The etch step (*Si)GeF3 → *SiF + GeF2(g) (GeF2 leaving; once the site has reacted with 2 F2; Ge in place of the reacting Si atom) on Si(100)-(2×1) passivated with one F per dimer atom (two per dimer) (1.18 nm² surface cell) was studied in r²SCAN+rVV10, where its length of the new Si-F bond in the product equals 1.61 Å.

Within r²SCAN+rVV10, the etch step (*N)2(*NH)Si(OH) + HF(g) + HF(g) → (*N)(*NH)SiF(OH) + *NH + HF(g) (HF breaking the Si-N back bond (to *N), with a second HF as the proton's relay) on β-Si3N4(0001) with OH and NH coverages of 6.0 and 6.0 nm⁻² (1.50 nm² surface cell) (remark: the surface is metastable, as it has a lower form) is found to have a length of the new Si-F bond in the product of 1.62 Å and a length of the new N-H bond in the product of 1.02 Å.